Computed values

Task: estimate the DFT (r2SCAN) result for monoclinic AgGaSeS (Cc).
Answer: cell volume per atom 23.1 A^3/atom

Task: estimate the a learned potential, in random cells that it relaxed and DFT didn't result for orthorhombic Cs<sub>2</sub>Tl<sub>2</sub>PdSn<sub>2</sub>Te<sub>9</sub> (Fmmm) (pair: Cs Tl).
Answer: chemical ordering energy from an ML potential on its own optimized structures, without DFT reoptimization 15 meV atom⁻¹

Q: What does DFT (r2SCAN) give for trigonal CaNd<sub>2</sub>NS<sub>2</sub> (P-3m1)?
A: The crystal density is 5.36 g/cm^3, the signed distance to the hull of all other phases (positive above) is 16 meV atom⁻¹ and the Fermi-level density of states is 0.22 per eV per atom.

Q: What does DFT (r2SCAN) give for trigonal CaSc<sub>2</sub>Hf<sub>3</sub>Co<sub>4</sub>Bi<sub>4</sub>Te<sub>2</sub> (P3m1)?
A: The shear elastic modulus is 52 GPa and the Young's modulus is 131 GPa.

Q: What does HSEsol give for tetragonal Be<sub>2</sub>NiO<sub>3</sub> (P4<sub>2</sub>/mmc)?
A: The theoretical energy gap is 3.17 eV.

Task: estimate the r²SCAN+rVV10 result for tetragonal CsLi<sub>3</sub>Mg<sub>3</sub>Bi<sub>2</sub>Se<sub>2</sub> (I-4m2).
Answer: cell volume per atom 26.6 A^3/atom

Q: What does hybrid DFT (HSE06) give for Tl5AlO4 (P21/c)?
A: The theoretical minimum direct energy gap is 2.50 eV.

Q: What does r²SCAN+rVV10 give for trigonal Ca<sub>2</sub>PtInGaAs<sub>3</sub> (P3m1)?
A: The magnetic moment is 0.00 Bohr magnetons per atom.

Q: What does r²SCAN+rVV10 give for Mg2Cd2Te3Se (C2)?
A: The crystal density is 4.75 g/cm^3, the signed distance to the hull of all other phases (positive above) is 42 meV atom⁻¹ and the E<sub>coh</sub> per atom is 2.91 eV atom⁻¹.

Task: estimate the DFT (r2SCAN) result for rhombohedral MgWMoN<sub>4</sub> (R3m).
Answer: cell volume per atom 9.6 A^3/atom

Measurements on HgAl2Te4 (I-4) find a density of 5.7 g/cm³.
Task: estimate the r²SCAN+rVV10 result for defect chalcopyrite HgAl<sub>2</sub>Te<sub>4</sub>.
Answer: crystal density 5.63 g/cm^3, signed distance to the hull of all other phases (positive above) -28 meV atom⁻¹ and E<sub>coh</sub> per atom 3.04 eV atom⁻¹

Q: What does r²SCANh give for monoclinic tristrontium tungstate (P2<sub>1</sub>/c)?
A: The magnetic moment is 0.00 Bohr magnetons per atom.